Calculated properties

When the reaction HI* → H* + I* on Ru(0001) precovered with 9.8 CO per nm² (1.02 nm² cell) is calculated with RPBE//rev-vdW-DF2 (remark: any barrier to entering the layer is left out; the saddle is mainly another motion than the bond's breaking), the energy of the transition state relative to the gas-phase reactant is 0.63 eV.

When the reaction Ir(acac)(CO)2* → Ir(acac)(CO)* + CO* on Ir(111) precovered with 11.2 Al per nm² (1.61 nm² cell, acac: acetylacetonate) is calculated with rev-vdW-DF2 (remark: this method missed its lab check on clean surfaces' barriers; the surface itself rearranges; the search may have missed a lower arrangement of the layer; a lower path, on which other bonds change too, may exist; DFT didn't follow the whole path), the energy of the transition state relative to the gas-phase reactant is -3.22 eV.